formula & space group & method & remark & energy of mixing ΔE_mix (reference states: Sc2O3 and Ga2O3, both in space group R-3c) [meV per atom] \\
\hline
Sc3GaO6 & R3, No. 146 & LDA & doubtful: it includes the strain energy of another functional's geometry & 24.21 \\
ScGaO3 & R3c & PBE & - & 27.05 \\